Calculated properties

MgFePt6 (Fm-3m) / DFT (r2SCAN) / maximum on-site magnetic moment 3.60 Bohr magnetons / magnetization 0.00 T / unsigned degree of spin polarisation at EF 0.00 % / E(lowest non-FM order) − E(FM) -50.3 meV per magnetic atom
antifluorite Na₂O(331) surface / DFT (r2SCAN) / specific surface energy 0.59 J m⁻²
CrB-type NiB / DFT (r2SCAN) / computed E_gap 0.00 eV; vs measured: band gap = 0 eV (metallic, no gap)
MoCoSi (Pnma) / DFT (r2SCAN) / net spin moment 0.30 Bohr magnetons per atom
SbSe₂ (C2/m) / derived from diffusion Monte Carlo on cohesion (with LDA's fixed nodes) and from the RPA on formation and cohesion (on r²SCAN's orbitals) / cohesive-energy deficit in the random-phase approximation (RPA) 0.04 eV/atom
orthorhombic MgB₁₂C₂ / DFT (r2SCAN) / net spin moment 0.00 Bohr magnetons per atom
chalcopyrite MgSiP₂ / DFT (r2SCAN) / E_rel (α-NaFeO₂ type) 286 meV per atom
LiCo₂Ni₈ (C2/m) / DFT (r2SCAN) / mass density 8.49 g/cc / energy above the convex hull of competing phases 29 meV per atom / E_coh per atom 4.37 eV/atom / electronic density of states at the Fermi level N(EF) 0.83 per eV per atom